Computed values

Na$_{2}$HCl (space group #166), +0.5% biaxial strain parallel to (10$\bar{1}$0)
functional: DFT (PBE)
E$_{strained}$ − E$_{unstrained}$: 0.101 meV atom⁻¹
avg. in-plane stress (+ = tension): 0.200 GPa

ordered Ga$_{0.8}$Al$_{0.2}$As$_{0.8}$Sb$_{0.2}$ (space group #44), under uniaxial strain of -3.6% in the [001] direction, other dimensions fixed
functional: PBE+D4
E$_{strained}$ − E$_{unstrained}$: 9.825 meV atom⁻¹
longitudinal stress in uniaxial tension (+) or compression (−): -3.717 GPa

HfZrCSe (space group #160), +2.4% biaxial strain parallel to (0001)
functional: DFT (PBE)
remark: doubtful: it includes the strain energy of another functional's geometry
E$_{strained}$ − E$_{unstrained}$: 0.481 meV atom⁻¹

Sr3HfTi2O9 (space group P4/mmm), +1.6% biaxial strain in the (110) plane
functional: DFT (PBEsol)
E$_{strained}$ − E$_{unstrained}$: 6.619 meV atom⁻¹
avg. in-plane stress (+ = tension): 5.403 GPa